Formula  Space group  Case  Functional  Remark  Result
InScYN3  Imm2, No. 44  carbon dopant on a nitrogen site (next to 1 In, 4 Sc and 1 Y), 16.7% C-doped, under -1% (100) epitaxial strain  PBEsol  doubtful  net spin moment of the cell 0.411 μB; largest spin moment on one atom 0.060 μB
Au2Pd (001)  Cmcm, No. 63  8.2 Å thick  PBE  -  work function 5.20 eV